* SrPdMnGe2 (space group F222, no. 22): hybrid DFT (HSE06) (remark: doubtful) volume per atom 20.3 A^3/atom
* 2H-ZnS, +1.5% shear, axes [0001] and [1-100]: DFT-PBEsol wavenumber of the lowest-lying optical phonon at the Brillouin zone centre (negative if imaginary) 69.09 cm-1, relative permittivity ε_r (electronic contribution, averaged over directions) 6.023, directionally averaged long-wavelength refractive index 2.454 [expt.: unstrained ZnS (cubic, F-43m): refractive index 2.35 (at 633 nm, bulk, mean index); unstrained ZnS (zinc blende, F-43m): electronic permittivity 5.1]